Relaxed structures from a DFT study of these cases:
- a Ga vacancy with added 3 H near the interface of amorphous Al2O3 on β-Ga2O3(-201)
- a Ga vacancy near the interface of amorphous Al2O3 on β-Ga2O3(-201)

They can include metastable forms and reference structures, such as a clean host or a free molecule. Learned potentials proposed many of the starting structures, and made any amorphous part.

A periodic cell (Al48Ga59O162, net moment 1 μB), relaxed in r2SCAN:
269
Lattice="10.5862 0 0 0.3246 10.5813 0 0 0 25.3893" pbc="T T T"
Al 0.47 9.918 0.018
Ga 5.98 8.676 0.113
Ga 3.682 6.652 0.191
Ga 9.895 2.229 0.348
Ga 7.839 0.132 0.408
Ga 1.701 4.219 0.449
O 3.392 4.847 0.797
O 5.458 6.93 0.751
O 7.62 9.059 1.016
O 1 2.65 1.079
O 6.227 4.013 1.145
O 0.411 5.503 1.057
O 8.409 6.125 1.138
O 4.774 9.939 1.085
O 9.604 0.449 1.17
O 6.671 1.423 1.248
O 3.892 1.896 1.228
O 2.62 7.683 1.263
O 10.505 8.47 1.285
O 1.862 10.411 1.301
O 8.831 3.371 1.387
Ga 6.469 5.869 1.989
Ga 4.358 3.75 2.068
Ga 2.098 1.583 2.23
Ga 1.056 7.172 2.231
Ga 8.711 7.999 2.161
Ga 3.23 9.258 2.153
Ga 5.091 0.769 2.4
Ga 7.3 2.878 2.467
Ga 9.406 4.927 2.456
Ga 10.869 10.089 2.621
O 2.781 3.2 3.143
O 4.959 5.296 3.102
O 7.141 7.332 3.122
O 9.914 6.69 3.245
O 3.342 0.361 3.286
O 5.535 2.505 3.298
O 7.7 4.609 3.348
O 2.092 6.007 3.394
O 4.316 8.165 3.379
O 1.508 8.806 3.398
O 9.285 9.411 3.432
O 0.652 1.055 3.476
O 6.488 10.227 3.478
O 8.357 1.741 3.585
O 10.545 3.903 3.55
Ga 3.798 6.481 3.927
Ga 6.015 8.505 3.987
Ga 7.829 0.068 4.13
Ga 10.04 2.24 4.15
Ga 1.677 4.345 4.058
Ga 5.436 2.606 5.149
Ga 9.786 6.849 5.122
Ga 3.246 0.459 5.153
Ga 7.625 4.72 5.199
Ga 1.409 8.912 5.251
O 4.952 0.925 5.669
O 7.117 3.041 5.745
O 9.321 5.167 5.726
O 0.887 7.226 5.718
O 3.11 9.365 5.713
O 3.69 6.567 5.828
O 4.269 3.794 5.86
O 1.528 4.452 5.923
O 6.475 5.911 5.938
O 5.91 8.659 5.859
O 7.749 0.208 5.966
O 2.106 1.653 5.954
O 9.92 2.358 5.996
O 8.649 8.011 5.956
O 10.834 10.134 5.975
Ga 4.891 5.353 6.838
Ga 2.732 3.188 6.894
Ga 6.317 10.411 6.891
Ga 0.563 1.07 7.021
Ga 8.186 1.979 6.976
Ga 10.325 4.107 7.005
Ga 1.92 6.202 6.968
Ga 7.083 7.456 6.97
Ga 4.117 8.322 6.956
Ga 9.29 9.538 7.005
O 3.196 4.925 7.889
O 5.293 7.069 7.936
O 4.755 9.919 7.859
O 9.373 0.746 7.995
O 6.65 1.343 7.962
O 0.965 2.865 7.984
O 8.726 3.551 8.001
O 0.399 5.62 8.034
O 2.54 7.725 7.952
O 7.477 9.18 7.97
O 1.62 0.005 8.224
O 3.777 2.192 8.24
O 8.12 6.385 8.226
O 10.343 8.485 8.215
O 5.842 4.263 8.252
Ga 3.313 0.436 8.821
Ga 5.539 2.481 8.768
Ga 7.564 4.738 8.815
Ga 9.812 6.834 8.789
Ga 1.464 8.92 8.893
Ga 3.715 4.444 9.561
Ga 0.813 3.024 9.842
Ga 5.064 7.313 9.821
Ga 7.242 9.379 9.834
Ga 9.194 0.902 9.857
O 4.024 8.691 10.236
O 0.281 1.377 10.433
O 2.485 3.492 10.443
O 6.819 7.667 10.383
O 8.941 9.824 10.365
O 4.707 5.617 10.47
O 5.784 0.039 10.575
O 3.095 0.705 10.641
O 7.968 2.09 10.6
O 5.226 2.855 10.577
O 10.158 4.194 10.575
O 7.476 4.905 10.681
O 9.808 6.97 10.679
O 1.1 9.155 10.66
Ga 8.589 3.592 11.621
Ga 10.038 8.834 11.59
Ga 4.486 9.86 11.601
Ga 1.349 0.176 11.657
Ga 6.404 1.498 11.656
Ga 3.483 2.358 11.738
Ga 10.648 5.603 11.735
Ga 7.81 6.668 11.699
Ga 5.681 4.579 11.812
O 8.486 8.208 12.583
O 10.626 10.34 12.632
O 4.752 1.23 12.723
O 1.93 1.795 12.664
O 6.901 3.297 12.723
O 4.114 3.929 12.672
O 1.318 4.582 12.685
O 2.925 9.777 12.733
O 7.479 0.463 12.85
O 9.068 5.434 12.786
O 6.36 6.078 12.784
O 3.562 6.796 12.819
O 1.147 6.916 12.789
O 5.66 8.911 12.803
O 9.657 2.63 12.877
O 0.426 7.892 13.316
Ga 9.166 0.933 13.374
Ga 0.8 2.985 13.387
Ga 2.946 5.223 13.36
Ga 7.328 9.358 13.406
Ga 5.106 7.293 13.489
Al 4.655 1.203 14.505
Al 6.848 3.387 14.522
Al 2.765 9.73 14.462
Al 9.069 5.524 14.598
O 6.275 1.777 14.998
O 4.444 10.166 14.993
O 1.252 0.297 15.149
O 8.488 3.896 15.079
O 10.725 5.853 15.128
O 9.065 1.035 15.219
O 5.63 4.543 15.186
O 2.811 4.99 15.177
O 3.516 2.306 15.339
O 0.799 3.066 15.258
O 7.974 6.705 15.335
O 5.313 7.412 15.348
O 7.253 9.517 15.263
Al 0.653 7.548 15.384
O 2.265 8.309 15.378
O 9.961 8.767 15.62
Al 6.386 6.083 15.893
Al 1.867 1.735 15.994
Al 4.036 3.911 16.029
Al 7.254 0.709 16.14
Al 9.531 2.74 16.246
Al 1.244 4.791 16.223
Al 5.514 9.099 16.191
Al 10.496 10.417 16.224
Al 8.372 8.367 16.473
O 5.644 0.206 17.076
O 0.074 1.466 17.125
O 7.902 2.302 17.078
O 10.362 4.143 17.198
O 1.225 6.989 17.167
Al 2.366 8.43 17.25
O 8.661 10.275 17.282
O 2.568 4.177 17.383
O 6.829 5.27 17.396
O 6.707 8.154 17.37
O 3.99 9.148 17.375
O 1.043 9.619 17.507
O 2.597 1.14 17.568
O 5.022 3.518 17.634
O 9.178 7.202 17.74
Al 4.098 0.248 17.928
Al 6.893 3.427 18.088
Al 1.059 0.577 18.313
Al 8.09 5.953 18.375
Al 10.767 7.41 18.641
Al 3.736 4.125 18.68
Al 7.748 0.573 18.839
Al 10.144 4.121 18.926
O 8.388 4.287 19.004
Al 6.602 8.311 19.133
O 6.579 1.948 19.183
O 2.169 7.965 19.405
O 10.693 5.76 19.532
O 4.128 5.568 19.626
O 4.347 0.487 19.688
O 7.411 6.823 19.744
O 4.923 8.358 19.744
O 7.521 9.662 19.74
O 9.116 0.714 19.896
O 0.424 2.894 19.855
O 10.303 8.6 19.898
O 1.153 0.231 19.968
O 3.445 2.969 19.989
Al 3.606 7.196 20.081
Al 5.178 2.099 20.296
Al 1.905 3.085 20.817
Al 1.219 9.152 20.802
Al 4.4 9.736 20.788
Al 10.495 1.298 20.914
Al 9.04 9.623 20.866
O 5.784 3.74 20.971
Al 4.99 5.308 21.327
Al 0.306 5.833 21.285
Al 7.952 6.498 21.4
O 1.632 4.668 21.67
O 2.888 9.417 21.727
O 9.223 5.246 21.818
O 4.057 6.869 21.771
O 0.932 7.341 21.935
O 8.643 8.031 21.907
O 10.584 10.243 21.908
O 5.389 1.496 21.985
O 1.552 1.843 21.958
O 6.375 6.237 22.087
O 5.504 9.341 22.101
O 9.48 2.214 22.238
O 8.134 10.549 22.325
Al 6.149 0.083 22.746
Al 5.597 3.156 22.771
O 4.267 4.419 22.766
Al 5.463 7.65 22.816
Al 8.886 3.745 22.893
Al 9.251 0.649 23.221
Al 2.624 4.756 23.168
O 7.192 3.706 23.488
Al 3.104 9.408 23.528
Al 1.737 1.717 23.677
Al 0.987 7.379 23.681
Al 8.624 8.294 23.658
O 6.914 7.972 23.97
O 3.06 0.526 24.078
O 2.056 3.401 24.152
O 2.183 6.141 24.191
O 9.878 7.041 24.199
O 4.254 8.148 24.169
O 1.526 8.954 24.229
O 0.24 1.018 24.352
O 5.273 2.423 24.411
O 9.763 4.156 24.385
O 9.418 9.72 24.394
O 6.206 10.501 24.5
O 8.27 1.662 24.667
Al 4.492 0.967 25.133
Al 6.833 2.872 25.141
Al 9.607 5.662 25.273

A periodic cell (Al48Ga59O162, charge -3), relaxed in r2SCAN:
269
Lattice="10.5862 0 0 0.3246 10.5813 0 0 0 25.3893" pbc="T T T"
Al 0.466 9.928 0.038
Ga 5.969 8.678 0.125
Ga 3.682 6.647 0.232
Ga 7.836 0.139 0.42
Ga 9.889 2.232 0.357
Ga 1.703 4.216 0.477
O 3.398 4.838 0.801
O 5.461 6.923 0.752
O 7.628 9.055 0.997
O 1.003 2.637 1.071
O 6.218 4.009 1.147
O 0.411 5.497 1.057
O 8.4 6.12 1.144
O 4.773 9.948 1.091
O 9.602 0.452 1.169
O 6.665 1.43 1.243
O 3.897 1.9 1.238
O 2.608 7.693 1.27
O 10.504 8.479 1.294
O 1.858 10.415 1.31
O 8.814 3.378 1.375
Ga 6.476 5.864 2.009
Ga 4.362 3.744 2.09
Ga 2.093 1.582 2.249
Ga 8.707 8.008 2.179
Ga 3.22 9.263 2.191
Ga 1.055 7.183 2.275
Ga 5.075 0.781 2.444
Ga 7.292 2.877 2.493
Ga 9.401 4.928 2.483
Ga 10.862 10.093 2.645
O 2.773 3.203 3.132
O 4.956 5.296 3.095
O 7.134 7.346 3.114
O 9.911 6.696 3.243
O 3.33 0.37 3.301
O 5.525 2.511 3.324
O 7.683 4.621 3.331
O 2.108 5.984 3.373
O 4.327 8.148 3.357
O 1.503 8.813 3.413
O 9.269 9.429 3.424
O 0.643 1.062 3.473
O 10.558 3.881 3.523
O 6.503 10.219 3.45
O 8.373 1.723 3.556
Ga 3.806 6.472 3.956
Ga 6.01 8.512 4.01
Ga 1.682 4.334 4.088
Ga 7.818 0.075 4.172
Ga 10.036 2.238 4.186
Ga 3.221 0.499 5.202
Ga 5.413 2.618 5.218
Ga 7.583 4.743 5.204
Ga 9.78 6.844 5.152
Ga 1.404 8.92 5.3
O 4.958 0.903 5.635
O 7.135 3.035 5.675
O 9.306 5.143 5.652
O 0.904 7.206 5.654
O 3.127 9.369 5.655
O 3.697 6.557 5.818
O 4.235 3.798 5.918
O 1.519 4.431 5.922
O 6.431 5.94 5.893
O 8.649 8.038 5.927
O 5.909 8.679 5.855
O 7.738 0.227 5.987
O 2.073 1.684 5.971
O 9.904 2.35 6.008
O 10.822 10.147 5.987
Ga 4.868 5.346 6.93
Ga 4.115 8.338 6.928
Ga 8.154 1.998 7.008
Ga 2.712 3.197 7.043
Ga 10.31 4.089 6.984
Ga 1.908 6.185 6.958
Ga 7.09 7.468 6.95
Ga 6.301 10.467 6.978
Ga 0.575 1.057 7.103
Ga 9.289 9.546 7.061
O 2.526 7.755 7.843
O 6.566 1.473 7.906
O 0.32 5.632 7.908
O 5.313 7.085 7.886
O 4.742 9.886 7.88
O 9.345 0.748 8.024
O 0.938 2.867 8.013
O 8.736 3.559 7.981
O 3.127 4.986 7.961
O 7.494 9.199 7.968
O 3.773 2.091 8.189
O 5.921 4.28 8.159
O 8.128 6.391 8.17
O 10.369 8.46 8.206
O 1.974 10.531 8.221
Ga 5.421 2.605 8.807
Ga 7.586 4.748 8.801
Ga 9.826 6.817 8.826
Ga 3.337 0.397 8.93
Ga 1.493 8.851 8.941
Ga 5.16 7.251 9.742
Ga 9.145 0.916 9.909
Ga 0.769 3.088 9.902
Ga 2.903 5.217 9.871
Ga 7.277 9.423 9.868
O 3.905 8.501 10.143
O 5.864 0.177 10.347
O 0.228 1.429 10.436
O 2.476 3.507 10.408
O 4.631 5.627 10.398
O 1.597 6.336 10.371
O 6.806 7.711 10.389
O 8.991 9.809 10.42
O 5.267 2.854 10.631
O 10.158 4.274 10.635
O 7.425 4.924 10.64
O 2.973 0.765 10.66
O 7.995 2.145 10.653
O 9.564 7.013 10.651
O 1.129 9.237 10.667
Ga 1.314 0.305 11.604
Ga 6.34 1.487 11.587
Ga 0.281 5.895 11.637
Ga 3.481 2.37 11.673
Ga 8.616 3.698 11.668
Ga 5.649 4.53 11.671
Ga 7.87 6.666 11.681
Ga 10.108 8.771 11.687
Ga 3.756 8.663 11.897
O 4.059 4.068 12.637
O 8.386 8.239 12.634
O 1.914 1.874 12.697
O 6.907 3.362 12.741
O 6.346 6.023 12.714
O 10.621 10.349 12.682
O 4.764 1.43 12.771
O 9.04 5.421 12.781
O 0.412 7.491 12.841
O 5.48 8.796 12.829
O 2.696 9.765 12.804
O 7.39 0.491 12.858
O 9.635 2.647 12.905
O 1.238 4.776 12.857
O 3.539 6.986 12.916
Ga 9.109 0.947 13.321
Ga 7.168 9.388 13.31
Ga 0.767 3.082 13.379
Ga 2.914 5.296 13.366
Ga 5.236 7.131 13.596
Al 4.636 1.282 14.491
Al 6.843 3.423 14.502
Al 2.738 9.796 14.512
Al 9.097 5.519 14.567
Al 0.495 7.668 14.572
O 4.415 10.222 14.997
O 6.257 1.826 15.075
O 8.48 3.914 15.145
O 1.238 0.284 15.241
O 9.023 1.03 15.197
O 0.696 2.978 15.243
O 5.638 4.585 15.232
O 2.839 5.125 15.215
O 10.716 6.003 15.168
O 2.106 8.268 15.181
O 7.176 9.519 15.214
O 3.486 2.359 15.381
O 7.98 6.699 15.35
O 5.293 7.364 15.423
O 9.95 8.786 15.425
Al 1.827 1.785 16.013
Al 4.018 3.967 16.044
Al 6.424 6.083 15.986
Al 7.276 0.683 16.078
Al 9.6 2.759 16.216
Al 5.536 9.1 16.163
Al 10.457 10.394 16.159
Al 1.313 5.192 16.405
Al 8.428 8.32 16.4
Al 2.3 8.329 16.959
O 5.633 0.139 17.117
O 0.049 1.406 17.161
O 7.963 2.232 17.166
O 10.447 4.205 17.212
O 8.684 10.208 17.216
O 6.74 8.109 17.347
O 3.902 9.081 17.281
O 2.626 4.223 17.401
O 1.491 6.8 17.376
O 6.903 5.262 17.455
O 0.994 9.458 17.494
O 2.567 1.085 17.567
O 5.067 3.54 17.665
O 9.286 7.221 17.72
Al 4.055 0.177 17.91
Al 6.937 3.426 18.108
Al 1.041 0.445 18.277
Al 8.201 5.97 18.384
Al 3.78 4.141 18.696
Al 0.299 7.467 18.671
Al 7.778 0.617 18.758
Al 10.194 4.135 18.929
O 8.444 4.287 19.033
Al 6.625 8.324 19.102
O 6.583 1.955 19.207
O 10.686 5.781 19.569
O 4.323 0.473 19.675
O 4.152 5.578 19.662
O 7.467 6.852 19.732
O 2.094 7.939 19.657
O 4.918 8.365 19.715
O 7.53 9.692 19.696
O 9.12 0.727 19.872
O 0.441 2.911 19.884
O 10.281 8.614 19.933
O 1.146 0.206 19.956
O 3.46 2.98 20
Al 3.602 7.2 20.103
Al 5.172 2.09 20.287
Al 1.921 3.096 20.83
Al 1.215 9.136 20.848
Al 4.395 9.734 20.793
Al 9.03 9.653 20.842
Al 10.504 1.304 20.888
O 5.787 3.739 20.995
Al 5.008 5.317 21.344
Al 0.313 5.851 21.309
Al 7.972 6.526 21.395
O 1.649 4.684 21.688
O 9.224 5.267 21.844
O 4.08 6.886 21.794
O 2.903 9.459 21.779
O 8.628 8.062 21.929
O 10.584 10.273 21.912
O 5.362 1.493 21.985
O 1.576 1.847 21.965
O 0.888 7.347 22.016
O 6.395 6.251 22.077
O 5.537 9.335 22.076
O 9.489 2.23 22.233
O 7.806 0.008 22.308
Al 6.149 0.09 22.74
Al 5.596 3.152 22.778
O 4.278 4.434 22.788
Al 5.475 7.662 22.822
Al 8.884 3.754 22.892
Al 9.256 0.66 23.214
Al 2.633 4.769 23.189
O 7.191 3.705 23.496
Al 3.103 9.424 23.565
Al 1.74 1.727 23.687
Al 0.977 7.38 23.746
Al 8.624 8.29 23.682
O 6.911 7.968 23.983
O 3.059 0.542 24.111
O 2.056 3.413 24.162
O 2.198 6.153 24.216
O 9.864 7.041 24.243
O 4.269 8.174 24.181
O 1.526 8.963 24.26
O 0.24 1.027 24.353
O 5.278 2.418 24.415
O 9.761 4.157 24.384
O 9.419 9.727 24.387
O 6.202 10.499 24.492
O 8.27 1.661 24.666
Al 4.503 0.963 25.161
Al 6.834 2.87 25.16
Al 9.597 5.646 25.296

A periodic cell (Al48Ga59O162, charge +1, net moment 2 μB), relaxed in r2SCAN:
269
Lattice="10.5862 0 0 0.3246 10.5813 0 0 0 25.3893" pbc="T T T"
Al 0.463 9.93 0.008
Ga 5.976 8.68 0.113
Ga 3.674 6.662 0.185
Ga 9.881 2.245 0.337
Ga 7.825 0.139 0.401
Ga 1.686 4.235 0.436
O 3.375 4.862 0.805
O 5.446 6.94 0.764
O 7.603 9.075 1.034
O 0.98 2.671 1.081
O 0.396 5.519 1.057
O 8.392 6.134 1.134
O 4.766 9.948 1.089
O 9.59 0.463 1.169
O 3.88 1.907 1.227
O 6.204 4.019 1.157
O 6.659 1.427 1.259
O 2.612 7.691 1.262
O 10.49 8.485 1.285
O 1.851 10.426 1.295
O 8.803 3.376 1.385
Ga 6.45 5.878 1.995
Ga 4.339 3.759 2.062
Ga 3.215 9.272 2.138
Ga 2.083 1.597 2.213
Ga 1.038 7.182 2.211
Ga 8.693 8.01 2.161
Ga 5.078 0.777 2.393
Ga 9.381 4.938 2.442
Ga 7.275 2.885 2.468
Ga 10.849 10.103 2.609
O 2.765 3.208 3.143
O 4.938 5.303 3.111
O 7.122 7.343 3.139
O 9.89 6.704 3.236
O 3.325 0.377 3.28
O 5.514 2.502 3.314
O 7.676 4.619 3.345
O 2.063 6.03 3.395
O 4.288 8.189 3.393
O 1.493 8.824 3.387
O 9.271 9.425 3.438
O 0.637 1.066 3.474
O 10.515 3.924 3.548
O 6.455 10.248 3.51
O 8.329 1.759 3.6
Ga 3.773 6.497 3.905
Ga 1.653 4.359 4.033
Ga 5.989 8.521 3.988
Ga 7.809 0.08 4.125
Ga 10.02 2.255 4.127
Ga 3.199 0.489 5.128
Ga 9.75 6.871 5.1
Ga 5.404 2.598 5.157
Ga 7.588 4.734 5.187
Ga 1.376 8.941 5.225
O 4.888 0.935 5.738
O 9.277 5.197 5.727
O 0.843 7.265 5.718
O 3.067 9.409 5.738
O 7.071 3.066 5.77
O 3.659 6.595 5.821
O 2.07 1.693 5.931
O 4.241 3.804 5.854
O 1.497 4.484 5.903
O 6.432 5.926 5.927
O 8.6 8.032 5.931
O 5.85 8.684 5.881
O 7.7 0.23 5.968
O 9.884 2.389 5.981
O 10.795 10.159 5.955
Ga 4.853 5.36 6.808
Ga 2.688 3.227 6.867
Ga 1.884 6.23 6.94
Ga 7.053 7.466 6.942
Ga 4.076 8.328 6.931
Ga 6.269 10.416 6.921
Ga 0.514 1.117 6.972
Ga 8.146 1.995 6.971
Ga 10.292 4.13 6.981
Ga 9.243 9.566 6.964
O 3.162 4.966 7.867
O 5.262 7.082 7.934
O 9.342 0.773 7.976
O 6.611 1.352 7.982
O 0.94 2.904 7.972
O 8.699 3.563 8.004
O 0.37 5.636 8.011
O 2.51 7.752 7.951
O 7.437 9.194 7.965
O 4.71 9.879 7.996
O 1.577 0.064 8.166
O 3.745 2.248 8.237
O 8.062 6.39 8.203
O 10.274 8.5 8.175
O 5.787 4.295 8.286
Ga 9.764 6.833 8.737
Ga 3.238 0.528 8.782
Ga 5.51 2.504 8.781
Ga 7.537 4.741 8.814
Ga 1.386 8.975 8.779
Ga 3.676 4.497 9.532
Ga 9.202 0.943 9.834
Ga 0.797 3.064 9.832
Ga 5.154 7.248 9.787
Ga 7.258 9.408 9.823
O 4.078 8.658 10.34
O 8.954 9.856 10.331
O 0.288 1.405 10.414
O 2.474 3.534 10.44
O 6.837 7.694 10.378
O 4.644 5.649 10.505
O 5.795 0.044 10.596
O 3.11 0.707 10.622
O 7.974 2.115 10.594
O 5.224 2.849 10.603
O 10.159 4.213 10.614
O 9.735 6.945 10.606
O 1.14 9.216 10.555
O 7.444 4.912 10.685
Ga 10.073 8.841 11.486
Ga 1.363 0.196 11.636
Ga 8.596 3.603 11.642
Ga 6.449 1.518 11.671
Ga 3.49 2.402 11.72
Ga 7.809 6.68 11.71
Ga 4.567 10.026 11.719
Ga 5.693 4.574 11.804
Ga 10.589 5.657 11.768
O 0.526 7.45 12.529
O 1.929 1.857 12.621
O 8.543 8.207 12.564
O 10.662 10.292 12.599
O 4.751 1.215 12.722
O 6.901 3.292 12.728
O 4.108 3.969 12.663
O 6.305 6.115 12.745
O 2.963 9.817 12.735
O 7.526 0.457 12.833
O 1.286 4.751 12.751
O 9.018 5.412 12.807
O 5.702 8.92 12.797
O 9.686 2.622 12.871
O 3.449 6.914 12.903
Ga 9.229 0.907 13.365
Ga 0.818 3.064 13.362
Ga 2.97 5.258 13.383
Ga 7.386 9.347 13.407
Ga 5.082 7.328 13.494
O 1.106 7.836 13.63
Al 4.67 1.167 14.531
Al 6.865 3.364 14.536
Al 2.763 9.654 14.489
Al 9.087 5.503 14.635
O 6.298 1.746 14.98
O 4.458 10.125 14.987
O 1.26 0.256 15.126
O 8.508 3.864 15.087
O 9.092 0.996 15.206
O 0.835 3.047 15.234
O 5.643 4.523 15.178
O 2.833 4.97 15.184
O 10.74 5.812 15.184
O 3.532 2.28 15.329
O 7.976 6.686 15.328
O 5.32 7.4 15.343
O 7.291 9.493 15.254
Al 0.761 7.468 15.537
O 2.362 8.301 15.553
O 10.028 8.694 15.623
Al 6.388 6.07 15.893
Al 1.878 1.69 15.976
Al 4.054 3.881 16.038
Al 7.283 0.671 16.126
Al 1.255 4.694 16.219
Al 5.517 9.08 16.217
Al 10.531 10.368 16.224
Al 9.539 2.697 16.253
Al 8.397 8.337 16.459
O 5.672 0.203 17.058
O 0.105 1.449 17.096
O 7.916 2.257 17.08
O 10.378 4.088 17.205
O 1.244 6.978 17.266
O 8.697 10.237 17.265
O 2.589 4.142 17.38
O 6.829 5.244 17.388
O 6.723 8.134 17.364
Al 2.407 8.435 17.41
O 4.047 9.158 17.436
O 1.059 9.625 17.536
O 2.62 1.13 17.558
O 5.035 3.49 17.634
O 9.168 7.163 17.733
Al 4.134 0.261 17.94
Al 6.903 3.396 18.089
Al 1.076 0.589 18.321
Al 8.079 5.922 18.38
Al 3.753 4.111 18.685
Al 10.717 7.376 18.655
Al 7.774 0.562 18.824
Al 10.148 4.099 18.933
O 8.391 4.258 18.995
Al 6.629 8.299 19.132
O 6.594 1.93 19.186
O 2.255 8.016 19.404
O 10.68 5.742 19.546
O 4.146 5.559 19.628
O 4.372 0.485 19.699
O 7.426 6.805 19.747
O 7.552 9.65 19.725
O 4.971 8.342 19.776
O 9.14 0.708 19.884
O 0.441 2.88 19.854
O 10.33 8.587 19.898
O 1.175 0.238 19.976
O 3.462 2.96 19.994
Al 3.649 7.19 20.096
Al 5.199 2.09 20.308
Al 1.92 3.076 20.821
Al 1.245 9.161 20.8
Al 4.416 9.73 20.794
Al 10.508 1.296 20.918
Al 9.056 9.618 20.864
O 5.803 3.733 20.977
Al 5.006 5.298 21.335
Al 0.311 5.82 21.296
Al 7.961 6.491 21.407
O 1.642 4.66 21.669
O 2.901 9.417 21.735
O 9.228 5.239 21.829
O 4.066 6.855 21.787
O 0.946 7.332 21.929
O 8.651 8.028 21.902
O 10.592 10.239 21.905
O 5.402 1.494 21.998
O 1.555 1.841 21.965
O 6.385 6.234 22.094
O 5.509 9.342 22.119
O 9.48 2.212 22.237
O 8.14 10.541 22.321
Al 6.158 0.081 22.755
Al 5.605 3.153 22.778
O 4.274 4.41 22.767
Al 5.471 7.646 22.822
Al 8.887 3.741 22.898
Al 9.253 0.649 23.216
Al 2.633 4.756 23.166
O 7.194 3.716 23.499
Al 3.108 9.412 23.532
Al 1.738 1.72 23.681
Al 0.99 7.383 23.675
Al 8.626 8.299 23.651
O 6.92 7.972 23.978
O 3.062 0.53 24.085
O 2.058 3.405 24.154
O 2.182 6.139 24.192
O 9.88 7.045 24.194
O 4.257 8.149 24.178
O 1.526 8.957 24.23
O 0.236 1.023 24.352
O 5.276 2.429 24.42
O 9.762 4.153 24.397
O 9.413 9.725 24.396
O 6.215 10.506 24.512
O 8.261 1.668 24.666
Al 4.492 0.976 25.133
Al 6.832 2.886 25.147
Al 9.595 5.672 25.267
